First-principles data

We ran r²SCAN on the (100) surface of PtIn5 (P21/m) (12.5 Å film) and found that its electron work function is 4.2 eV.
We ran GGA-PBEsol on the point defect Pt_Ni in Ni2 Ti2 Zn3 (R3̄m) (1 in 8) and found that its substitutional energy is -0.8 eV.
We ran mBEEF on the point defect Hᵢ⁰ in Cd3 S2 Te3 Zn2 (Cm) (30-atom cell, from the pure elements) (remark: doubtful: it includes the strain energy of another functional's geometry) and found that its formation enthalpy is 1.3 eV.
When a (112̄0)-oriented La2 Sb1 Se1 surface (R3̄m) (4.4 Å film) is calculated with vdW-DF-cx (remark: doubtful: it includes the strain energy of another functional's geometry), the surface energy σ is 1.0 J/m2.
We ran HSE on the (100) surface of FrNa2SbS4 (I-42m) (7.3 Å film) and found that its ionization energy is 6.4 eV.
When Cu1 F6 Ni1 Sr1 (C2) is calculated with r2SCAN+rVV10, the maximum spin magnetic moment on a single atom is 1.755 μB.
We ran r²SCAN on a (001) slab of Au1 Pd3 Sn1 (about 9 Å thick (on the ordered crystal's own axes), with In for the outermost Sn) and found that its DOS within ~0.2 eV of E_F is 0.376 states/eV per atom.
We ran GGA-PBEsol on the point defect Ti_V (site 2 of 2) in Au1 C2 S1 V4 (P6̄m2) (1 in 16) and found that its DOS within ~0.4 eV of E_F is 0.630 states/eV per atom.
When Heusler ScPd2In (Fm-3m) is calculated with r2SCAN+SOC, the DOS within ~0.2 eV of E_F is 0.471 states/eV per atom and the average Fermi velocity is 6.723 10⁵ m/s.
When the point defect Ca_La (site 2 of 2) in Co1 Ir1 La6 Pt2 (R3) (1 in 24) is calculated with HSE12s, the DOS within ~0.4 eV of E_F is 0.637 states/eV per atom.
When the point defect Ti_Si in tantalum disilicide (P3₁12) (1 in 18) is calculated with LDA (remark: doubtful: it includes the strain energy of another functional's geometry), the substitutional energy is 1.1 eV.
We ran rVV10 on an ultrathin sheet of hafnium disulfide (R3̄m) (3 layers) and found that its E_vac − E_CBM is 5.4 eV.